First-principles data

DFT (r2SCAN) run on Rb2Pu3O8(TeO3)2 (space group P-1) finished: electron mass (at 8° from the normal to the bc plane) = 29 m_e
DFT (r2SCAN) run on FeMn3Ge2 (space group Ibam) finished: field gradient Vzz (Fe) = 3.46 ×10²¹ V/m², field gradient's asymmetry (Fe) = 0.86, field gradient Vzz (Ge) = -3.44 ×10²¹ V/m², field gradient's asymmetry (Ge) = 0.06, quadrupole coupling size (Ge) = 16.3 MHz, highest NQR line (Ge) = 2.72 MHz
r²SCAN+rVV10 run on W3MoSe2S6 (space group P3m1) finished: mean Bader charge (W) = 1.35 e, mean Bader charge (Mo) = 1.32 e, mean Bader charge (Se) = -0.56 e, mean Bader charge (S) = -0.71 e
DFT (r2SCAN) run on Bi2Ni4ZrHf2Sb2 (space group I-42m) finished: quadrupole coupling size (Zr) = 6.93 MHz, highest NQR line (Zr) = 2.08 MHz, field gradient Vzz (Ni) = -3.09 ×10²¹ V/m², field gradient's asymmetry (Ni) = 0.31, quadrupole coupling size (Ni) = 12.1 MHz, highest NQR line (Ni) = 6.15 MHz
DFT (r2SCAN) run on Cs2PbTa2O7 (space group Imm2) finished: electron mass (along c) = 0.44 m_e, electron mass (along a) = 0.81 m_e
DFT (r2SCAN) run on RhZrSi (space group Pnma) finished: bulk modulus = 192 GPa
DFT (r2SCAN) run on Fe2TbSi2 (space group I4/mmm) finished: Curie temperature without 4f moments = 964 K, mean field temperature without 4f moments = 1590 K, Curie Weiss temperature without 4f moments = 1590 K, magnon bandwidth = 711 meV
DFT (r2SCAN) run on BeRb2H4 (space group Pnma) finished: mean Bader basin volume (Rb) = 27.8 Å³, mean Bader basin volume (Be) = 2.2 Å³, mean Bader basin volume (H) = 14.5 Å³